formula & space group & case & theory & remark & average electron effective mass [m_0] \\
\hline
FrCsTeCl6 & F-43m & - & r2SCAN & - & 0.69 \\
CuC$_4$NH$_3$I & P$\bar{1}$ & - & LDA & - & 3.04 \\
F$_3$HN$_4$Zn$_8$ & C222 & - & r2SCAN & - & 0.33 \\
Cs$_4$La$_4$S$_3$SeTe$_4$ & R3m & - & r2SCAN & - & 0.60 \\
MoSSe & R3m & 2D slab, 4 layers & r²SCAN+D3(BJ) & doubtful & 0.48 \\
CaSiN2 & I-42d & - & r²SCAN+D3(BJ)-ATM & - & 1.36 \\
Al$_2$O$_5$Si & Cmcm & - & PBEsol & - & 0.40 \\
HfPtS$_6$Sn & Cm & - & rev-vdW-DF2 & doubtful & 1.20 \\